DFT results

Calculations on orthorhombic Ta5NbMo6 (space group Immm, #71) with DFT (r2SCAN) yield a longest distance from Mo to its first shell of neighbours of 2.793 Å.
Calculations on MoRu3Ni2 (space group Amm2) (+1% uniaxial strain along [100]) with DFT (r2SCAN) yield a longest distance from Mo to its first shell of neighbours of 2.734 Å and a mean transverse strain of -0.261 %.
With DFT (r2SCAN), we obtain for Mo2InGaO8 (space group Imm2) (at 2.5 GPa) a longest distance from Mo to its first shell of neighbours of 2.043 Å and a change in volume of -1.133 %.
With DFT (r2SCAN), we obtain for orthorhombic Ta3W2Mo3 (space group Pmmm, #47) (+2% biaxial strain in the (001) plane) a longest distance from Mo to its first shell of neighbours of 2.815 Å and a strain normal to the (001) plane of -1.472 %.
Calculations on orthorhombic MoCr2Ge (space group Ama2, #40) (-1% biaxial strain in the (010) plane) with DFT (r2SCAN) yield a longest distance from Mo to its first shell of neighbours of 2.902 Å and a strain normal to the (010) plane of 0.798 %.
Calculations on RuMo3 (space group P21/m) (at 3 GPa) with DFT (r2SCAN) yield a longest distance from Mo to its first shell of neighbours of 2.985 Å and a change in volume of -1.101 %.
With DFT (r2SCAN), we obtain for orthorhombic TiTaRe2Mo2 (space group Imm2, #44) a longest distance from Mo to its first shell of neighbours of 2.598 Å.
With DFT (r2SCAN), we obtain for monoclinic La2Mo4O15 (space group P21/c, #14) (+0.5% biaxial strain in the (001) plane) a longest distance from Mo to its first shell of neighbours of 1.820 Å and a strain normal to the (001) plane of -0.371 %.
With DFT (r2SCAN), we obtain for orthorhombic MoPt2 (space group Immm, #71) (+2% biaxial strain in the (010) plane) a longest distance from Mo to its first shell of neighbours of 2.861 Å and a strain normal to the (010) plane of -2.033 %.
With DFT (r2SCAN), we obtain for orthorhombic MoIr2Co (space group Ama2, #40) (+2% uniaxial strain along [100]) a longest distance from Mo to its first shell of neighbours of 2.750 Å and a mean transverse strain of -0.460 %.
Calculations on orthorhombic W3MoO12 (space group Pmm2, #25) (+0.5% biaxial strain in the (010) plane) with DFT (r2SCAN) yield a longest distance from Mo to its first shell of neighbours of 1.896 Å and a strain normal to the (010) plane of -0.397 %.
With DFT (r2SCAN), we obtain for SrV2MoO8 (space group C2/m) (-1.5% biaxial strain in the (010) plane) a longest distance from Mo to its first shell of neighbours of 1.982 Å and a strain normal to the (010) plane of 1.609 %.
Calculations on orthorhombic TiMo7 (space group Cmmm, #65) with DFT (r2SCAN) yield a longest distance from Mo to its first shell of neighbours of 2.747 Å.
With DFT (r2SCAN), we obtain for monoclinic Ti4Mo3 (space group Cm, #8) (-2% biaxial strain in the (010) plane) a longest distance from Mo to its first shell of neighbours of 3.276 Å and a strain normal to the (010) plane of 1.661 %.
Calculations on monoclinic TaMo2W3Al2 (space group C2, #5) (-0.5% biaxial strain in the (001) plane) with DFT (r2SCAN) yield a longest distance from Mo to its first shell of neighbours of 3.079 Å and a strain normal to the (001) plane of 0.277 %.
With DFT (r2SCAN), we obtain for orthorhombic Nb4ReMo (space group Cmmm, #65) (at 6 GPa) a longest distance from Mo to its first shell of neighbours of 2.750 Å and a change in volume of -2.547 %.